Q: What does optB88-vdW//rev-vdW-DF2 give for cyclic CCCH2CH2CHCHCH2CH2 adsorbed on the Ru(0001) surface (remark: the same calculation in rev-vdW-DF2 missed its lab check)?
A: The formation energy (against CH4(g) and H2(g)) is 6.27 eV.